Relaxed structures from a DFT study of dicobalt hexacarbonyl tert-butylacetylene adsorbed on a free sheet of graphene

They can include metastable forms and reference structures, such as a clean host or a free molecule. Learned potentials proposed many of the starting structures, and made any amorphous part.

A slab (C62Co2H10O6), relaxed in r2SCAN+rVV10 with the first atom held:
80
Lattice="12.2736 0 0 -6.1368 10.6293 0 0 0 24" pbc="T T F"
C 0 0 5.001
C 9.818 1.416 4.942
C -1.227 2.126 4.949
C 8.59 2.126 4.937
C 8.59 3.544 4.939
C -2.455 4.253 4.947
C 2.455 0 5.039
C 4.91 0 5.038
C 7.364 0 5
C 9.818 -0.001 4.979
C 0 1.417 4.985
C 2.455 1.418 5.034
C 4.909 1.418 5.031
C 7.363 1.417 4.978
C 1.228 2.126 5.012
C 3.682 2.127 5.039
C 6.136 2.127 5.003
C -1.227 3.544 4.953
C 1.227 3.544 5.015
C 3.682 3.544 5.038
C 6.136 3.544 5
C 0 4.253 4.993
C 2.455 4.252 5.037
C 4.909 4.252 5.028
C 7.363 4.253 4.979
C -2.455 5.67 4.989
C 0 5.67 5.012
C 2.454 5.669 5.04
C 4.909 5.669 5.035
C 7.364 5.669 5.003
C -3.683 6.378 5.007
C -1.227 6.378 5.013
C 1.227 6.378 5.035
C 3.682 6.378 5.043
C 6.137 6.378 5.028
C -3.682 7.795 5.033
C -1.227 7.795 5.036
C 1.227 7.795 5.038
C 3.682 7.795 5.035
C 6.137 7.795 5.034
C -4.91 8.503 5.035
C -2.455 8.503 5.041
C 0 8.504 5.039
C 2.454 8.504 5.029
C 4.909 8.503 5.027
C -4.91 9.921 5.029
C -2.455 9.921 5.045
C 0 9.921 5.03
C 2.454 9.92 5.001
C 4.909 9.92 5.001
H 9.702 2.844 7.006
H 11.147 0.316 7.841
H 0.332 2.449 7.941
C 9.635 2.875 8.075
O 5.83 3.503 8.28
O -0.283 5.716 8.302
O 7.701 6.203 8.306
O 1.66 10.28 8.267
C 8.005 0.688 8.704
C 6.786 3.04 8.705
C -1.18 5.155 8.738
C 8.466 5.469 8.733
C 11.282 0.225 8.922
C 0.418 2.287 9.019
H 6.045 10.262 9.107
H 1.287 1.651 9.203
C 10.244 2.437 9.184
Co 8.283 2.299 9.328
H 4.294 10.313 9.334
Co 9.683 4.322 9.352
H 0.593 3.248 9.502
C -0.844 1.608 9.577
C -0.727 1.458 11.091
C 8.067 2.071 11.085
C -2.456 4.584 11.113
H 0.148 0.856 11.343
H 10.665 0.964 11.503
H -0.621 2.43 11.575
O 7.944 1.927 12.211
O -2.363 4.739 12.24
